According to r²SCAN, YNi4Pd (F-43m) has an average QTAIM charge of Y of 1.68 e, an average QTAIM charge of Ni of -0.28 e and an average QTAIM charge of Pd of -0.56 e. According to r²SCAN, AcMg2Ag (Cmcm) has an average QTAIM charge of Ac of 1.19 e, an average QTAIM charge of Mg of 0.82 e and an average QTAIM charge of Ag of -2.83 e. At the r²SCAN level, Pd6Al2P (P-62m) shows an average QTAIM charge of Pd of -0.62 e, an average QTAIM charge of Al of 1.84 e and an average QTAIM charge of P of 0.00 e. According to r²SCAN+U, MgV6O15 (Cm) has an average QTAIM charge of Mg of 1.78 e, an average QTAIM charge of V of 2.28 e and an average QTAIM charge of O of -1.03 e. At the r²SCAN level, Ni8Si2Sb (C2/m) shows an average QTAIM charge of Ni of -0.17 e, an average QTAIM charge of Si of 0.53 e and an average QTAIM charge of Sb of 0.31 e. At the r²SCAN+U level, W3O7F (Cmmm) shows an average QTAIM charge of W of 2.94 e, an average QTAIM charge of O of -1.15 e and an average QTAIM charge of F of -0.75 e. At the r²SCAN+rVV10 level, Ca2PuTe3 (Immm) shows an average QTAIM charge of Ca of 1.45 e, an average QTAIM charge of Pu of 1.39 e and an average QTAIM charge of Te of -1.43 e. According to r²SCAN, BaAgIn2Sn (Imm2) has an average QTAIM charge of Ba of 1.26 e, an average QTAIM charge of Ag of -0.43 e, an average QTAIM charge of In of -0.13 e and an average QTAIM charge of Sn of -0.58 e. According to r²SCAN+U, RbCrMo2O8 (P-3m1) has an average QTAIM charge of Rb of 0.90 e, an average QTAIM charge of Cr of 2.01 e, an average QTAIM charge of Mo of 2.77 e and an average QTAIM charge of O of -1.06 e. According to r²SCAN, Y2Ni3Al9 (Cmcm) has an average QTAIM charge of Y of 1.40 e, an average QTAIM charge of Ni of -3.01 e and an average QTAIM charge of Al of 0.69 e. According to r²SCAN+rVV10, C17H22N2O2 (P1) has an average QTAIM charge of C of 0.13 e, an average QTAIM charge of H of 0.13 e, an average QTAIM charge of O of -1.30 e and an average QTAIM charge of N of -1.22 e. At the r²SCAN+rVV10 level, RaCaBr4 (P2/c) shows an average QTAIM charge of Ra of 1.61 e, an average QTAIM charge of Ca of 1.58 e and an average QTAIM charge of Br of -0.80 e.